Computed values

Formula, Symmetry, Theory, Remark, ω_max(Γ) [cm-1]
C30H10F6N2O4S2, P21/c, r2SCAN+D3(BJ), without LO-TO splitting, 3227
tetragonal lithium silver tungsten oxide (LiAgWO4), No. 82, MACE-MPA-0 (machine-learned potential), without LO-TO splitting, 842
trigonal Pd-In-Sn compound Pd4In3Sn3, No. 156, PET-OMat-S (machine-learned potential), without LO-TO splitting, 160
rhombohedral Zr-Mo-Ni compound Zr2Mo3Ni, No. 166, EAM (force field), doubtful: it relaxed to a cell whose proportions differ from the given one's by over 8%; without LO-TO splitting, 312